Computed values

r²SCAN, harmonic predicts that monoclinic ScMoO4 (space group C2/m) has a softest optical mode frequency at the Γ point (r2SCAN, negative for an unstable mode) of 38 cm-1, a r2SCAN frequency of the highest-lying Γ phonon before the LO-TO correction of 834 cm-1, a lowest cell-doubling phonon frequency (r2SCAN, negative if imaginary) of 20 cm-1, a r2SCAN most negative phonon frequency (0 if no imaginary modes) of 0 cm-1, an ω_max (r2SCAN) of 877 cm-1 and an average phonon frequency ⟨ω⟩ calculated with r2SCAN of 380 cm-1.
r²SCAN, harmonic predicts that hexagonal Cu3Si (space group P63/mmc) has a softest optical mode frequency at the Γ point (r2SCAN, negative for an unstable mode) of 87 cm-1, a r2SCAN frequency of the highest-lying Γ phonon before the LO-TO correction of 305 cm-1, a lowest cell-doubling phonon frequency (r2SCAN, negative if imaginary) of 67 cm-1, a r2SCAN most negative phonon frequency (0 if no imaginary modes) of 0 cm-1, an ω_max (r2SCAN) of 310 cm-1 and an average phonon frequency ⟨ω⟩ calculated with r2SCAN of 183 cm-1.
r²SCAN, harmonic predicts that tetragonal Ca3BN3 (space group P4/mmm) has a softest optical mode frequency at the Γ point (r2SCAN, negative for an unstable mode) of 109 cm-1, a r2SCAN frequency of the highest-lying Γ phonon before the LO-TO correction of 1724 cm-1, a lowest cell-doubling phonon frequency (r2SCAN, negative if imaginary) of 25 cm-1, a r2SCAN most negative phonon frequency (0 if no imaginary modes) of 0 cm-1, an ω_max (r2SCAN) of 1775 cm-1 and an average phonon frequency ⟨ω⟩ calculated with r2SCAN of 400 cm-1.
r²SCAN+rVV10, harmonic predicts that SrGdBi (space group I4/mmm) has a softest optical mode frequency at the Γ point (r2SCAN, negative for an unstable mode) of 52 cm-1, a r2SCAN frequency of the highest-lying Γ phonon before the LO-TO correction of 121 cm-1, a lowest cell-doubling phonon frequency (r2SCAN, negative if imaginary) of -19 cm-1, a r2SCAN most negative phonon frequency (0 if no imaginary modes) of -19 cm-1 and an ω_max (r2SCAN) of 124 cm-1.